Calculations on the (110) facet of CrLiRu2 in Fm-3m (t_film = 10.3 Å) with MACE-MPA-0 (machine-learned potential) yield a surface energy of 1.81 J/m2. With rigid-ion Morse (force field), we obtain for the (100) facet of ordered Ge0.5Si0.5O2 in Cmmm (t_film = 12.1 Å) a surface energy of 1.97 J/m2. With DFT (LDA), we obtain for the (10-10) facet of AuS in P63mc (t_film = 13.2 Å) (remark: doubtful: it includes the strain energy of another functional's geometry) a surface energy of 0.31 J/m2. Calculations on the (111) facet of antifluorite Ir2P (t_film = 9.7 Å) with PET-OMAD-S (machine-learned potential) yield a surface energy of 2.30 J/m2. Calculations on the (11-20) facet of ordered Cd0.5Zn0.5O in R3m (t_film = 6.7 Å) with PBE+D3(BJ) yield a surface energy of 1.07 J/m2. Calculations on the (010) surface of TiO2 in Pnma (9.4 Å film) with DFT-PBE yield a surface energy of 0.48 J/m2. As measured, TiO2 (rutile, P42/mnm) has a mean surface energy of 2.2 J/m² (surface enthalpy). With DFT (r2SCAN), we obtain for the (010) facet of O5Ta2 in Pmmn (t_film = 13.0 Å) a surface energy of 0.80 J/m2. With DFT (LDA), we obtain for the (11-20) facet of AlCu in R-3m (t_film = 9.7 Å) (remark: doubtful: it includes the strain energy of another functional's geometry) a surface energy of 1.53 J/m2. Calculations on the (111) surface of Cu2O in Pn-3m (10.0 Å film) with DFT-PBE yield a surface energy of 0.75 J/m2. With LAK, we obtain for the (10-10) surface of alpha-quartz SiO2 in P3121 (10.0 Å film) (remark: doubtful: it includes the strain energy of another functional's geometry) a surface energy of 2.25 J/m2. Measurements on it find a surface energy of 1.03 J/m² (quartz, single crystal, (10-10) face, fracture surface energy, may include dissipation, double cantilever beam cleavage). With PET-OMAD-S (machine-learned potential), we obtain for the (100) facet of CHf3N2 in C2/m (t_film = 9.7 Å) a surface energy of 3.56 J/m2. Calculations on the (11-20) facet of ordered InAs0.5Sb0.5 in P3m1 (t_film = 9.1 Å) with SevenNet-l3i5 (machine-learned potential) yield a surface energy of 0.29 J/m2. With DFT (LDA), we obtain for the (0001) facet of hexagonal BiNa3 in P63/mmc (t_film = 11.2 Å) (remark: doubtful: it includes the strain energy of another functional's geometry) a surface energy of 0.42 J/m2. With DFT-PBEsol, we obtain for the (11-20) facet of Al2CO in P-6m2 (t_film = 8.6 Å) a surface energy of 1.35 J/m2. Calculations on the (10-10) facet of hcp Ir (t_film = 14.3 Å) with r²SCAN+rVV10 (remark: doubtful: it includes the strain energy of another functional's geometry) yield a surface energy of 2.87 J/m2. With DFT-PBE, we obtain for the (111) facet of Cs2I6Sn double perovskite (t_film = 13.3 Å) (remark: doubtful: it includes the strain energy of another functional's geometry) a surface energy of 0.07 J/m2. With DFT-PBEsol, we obtain for the (100) surface of PdAu3 in I4/mmm (4.1 Å film) a surface energy of 1.43 J/m2. With PET-OMat-S (machine-learned potential), we obtain for the (11-20) facet of ordered LiAgCl1.5Br0.5 in R3m (t_film = 5.7 Å) a surface energy of 0.19 J/m2. Calculations on the (010) facet of ordered NbAs0.5P0.5 in Pc (t_film = 19.1 Å) with DFT-PBE (remark: doubtful: it includes the strain energy of another functional's geometry) yield a surface energy of 1.84 J/m2. Calculations on the (11-20) facet of AuCuSn2 in P-3m1 (t_film = 4.2 Å) with SevenNet-0 (machine-learned potential) yield a surface energy of 0.51 J/m2. Calculations on the (010) facet of BaSSe in Cc (t_film = 7.2 Å) with PBE+D3(BJ) (remark: doubtful: it includes the strain energy of another functional's geometry) yield a surface energy of 0.74 J/m2. Calculations on the (11-20) facet of MoRu in P-6m2 (t_film = 8.3 Å) with DFT-PBE yield a surface energy of 2.59 J/m2. Calculations on the (001) facet of C3Ta2Zr in Immm (t_film = 19.3 Å) with optB86b-vdW (remark: doubtful: it includes the strain energy of another functional's geometry) yield a surface energy of 4.04 J/m2. Calculations on the (110) facet of B3 OZn (t_film = 4.8 Å) with MACE-MPA-0 (machine-learned potential) yield a surface energy of 0.98 J/m2.